First-principles data

Mg2Co2Ge (space group C2/m) / AM05 / density of states within about 0.4 eV of the Fermi energy 0.647 states/eV per atom / maximum site-projected spin moment 0.001 μB
LiCdPSe₄ (space group No. 82), Mg atom occupying a Li lattice site (Mg_Li), on 1 of 5 sublattice sites / r2SCAN meta-GGA / energy of substitution 1.1 eV
Na (space group No. 229), (111) surface plane, thickness t = 4.8 Å / HSE06 hybrid DFT / calculated band gap 0.0 eV [measured: bulk Na (bcc, Im-3m): band gap 0 eV (a metal, no gap)]
NbRuAu (space group No. 63), (100) surface plane, thickness t = 9.2 Å / MS-B86bl / work function φ 4.0 eV
FeCoPd₂ (space group No. 139) / DFT (PBEsol) / net spin moment 1.4 μ_B/atom
In₆N₅As (space group No. 157), neutral missing In atom (V_In) (site 3 of 3), calculated in a cell of 36 atoms / r2SCAN meta-GGA / average outward movement of the atoms coordinating the defect site -0.296 Å / largest atomic shift in the host crystal 2.182 Å
SrGe₂O₅ (space group No. 2), Sb atom occupying a Ge lattice site (Sb_Ge) (site 1 of 3), on 1 of 8 sublattice sites / HSE06 hybrid DFT / energy of substitution 2.3 eV
Ba₂PtCu (space group No. 160), Rb atom occupying a Ba lattice site (Rb_Ba) (site 1 of 2), on 1 of 14 sublattice sites / DFT (PBEsol) / energy of substitution 1.0 eV
TiCoCu2 (space group P4/mmm) / HSE06 hybrid DFT / calculated band gap 0.0 eV
ZrSSe (space group No. 31), isolated sheet, 1 layer thick / rVV10 / VBM depth below vacuum 6.0 eV
ordered Ge₀.₃₇₅Sn₀.₆₂₅ (space group No. 121) / DFT (PBEsol) / density of states within about 0.4 eV of the Fermi energy 0.085 states/eV per atom
TiPd (space group No. 123) / SCAN+rVV10 / density of states within about 0.2 eV of the Fermi energy 1.107 states/eV per atom / average electron speed at the Fermi level 3.812 10⁵ m/s
RbTaSBr₄ (space group No. 5), neutral Br antisite on the S site (Br_S), calculated in a cell of 28 atoms / DFT-LDA / total spin magnetic moment of the cell 1 μB / maximum site-projected spin moment 0.491 μB
ordered InP₀.₆₂₅As₀.₃₇₅ (space group No. 156), neutral missing In atom (V_In) (site 3 of 8), calculated in a cell of 48 atoms / DFT (PBEsol) (remark: doubtful: the moment doesn't fit the electron count, so bands are partly filled on this k-mesh) / total spin magnetic moment of the cell 0.705 μB / maximum site-projected spin moment 0.170 μB
Y₄AsTe₃ (space group No. 139), (100) surface plane, thickness t = 12.0 Å / DFT (PBEsol) / γ_surf 0.5 J/m2
NaAuC2 (space group P4/mmm), Ag substituting for Au, 1 in 16 / r2SCAN meta-GGA / cell parameter a 3.726 Å / unit-cell parameter c 5.208 Å / average distance from the impurity site to the 2 nearest atoms 2.022 Å / change in cell volume per atom 0.058 %
Ca₃Ag₂F₈ (space group No. 10) / DFT (PBEsol) / electron band mass 0.96 m_e
B₄P₂AsSb (space group No. 25) / HSE06 hybrid DFT / calculated largest eigenvalue gap in the neighborhood of the Fermi level 1.320 eV / calculated E_LUMO − E_HOMO 1.320 eV
LaAlO₃ (space group No. 140), Ba atom occupying a La lattice site (Ba_La), with 12.5% barium / r2SCAN meta-GGA (remark: doubtful) / calculated largest eigenvalue gap in the neighborhood of the Fermi level 4.214 eV / calculated E_LUMO − E_HOMO 0.000 eV [measured: undoped LaAlO3 (phase not stated): band gap 5.8 eV]
Ti₂Te₃ (space group No. 12), (100) surface plane, thickness t = 6.0 Å / HSE06 hybrid DFT / calculated minimum direct band gap 0.485 eV
hexagonal Fe₃Sn, Si atom occupying a Sn lattice site (Si_Sn), with 16.7% silicon / BEEF-vdW / density of states within about 0.4 eV of the Fermi energy 0.720 states/eV per atom / spin polarization P close to the Fermi level -29.16 % / total spin magnetic moment of the cell 42.11 μB / maximum site-projected spin moment 2.447 μB
ordered GaTe₀.₅Se₀.₅ (space group No. 62), isolated sheet, N = 2 layers / HISS+SOC (remark: doubtful: the result may have an error that comes from the set-up or the analysis) / electron band mass 0.22 m_e
Ba₄Mg₃ZnGe₄ (space group No. 44) / SevenNet-0 (machine-learned potential) / maximum phonon frequency at Γ (simulation cell) 231.5 cm-1 / ΔH_mix relative to BaZnGe (P63/mmc) and BaMgGe (P63/mmc) 2.993 meV/atom
TiSnPt₂S₈ (space group No. 156) / HSEsol / calculated largest eigenvalue gap in the neighborhood of the Fermi level 0.650 eV / calculated E_LUMO − E_HOMO 0.650 eV
zircon-type HoVO₄, (100) surface plane, thickness t = 3.6 Å / HSE06 hybrid DFT / net spin moment 0.7 μ_B/atom
ZrNbTi₆Si₈ (space group No. 10) / HSE06 hybrid DFT / density of states within about 0.4 eV of the Fermi energy 0.431 states/eV per atom
GdP (space group Fm-3m), (001) surface, 11.3 Å film / PBEsol+SOC / net spin moment 3.5 μ_B/atom
CoPdP (space group No. 129), (100) surface plane, thickness t = 8.9 Å / HSE06 hybrid DFT / calculated band gap 0.0 eV
RuGeSi (space group No. 129), (001) surface plane, thickness t = 21.5 Å / vdW-DF2 / work function φ 4.7 eV
In₄GaTe₃Se₂ (space group No. 166), (11-20) surface plane, thickness t = 8.4 Å / DFT (PBEsol) / work function φ 4.5 eV
Sc₃AsTe₂ (space group No. 15) / r2SCAN+SOC / density of states within about 0.4 eV of the Fermi energy 0.542 states/eV per atom
WPt₆Ag (space group No. 123), neutral missing Pt atom (V_Pt) (next to 8 Pt and 4 W), pure-element reservoirs, 32-atom supercell / HSE06 hybrid DFT (remark: doubtful: it includes the strain energy of another functional's geometry) / E_form 1.6 eV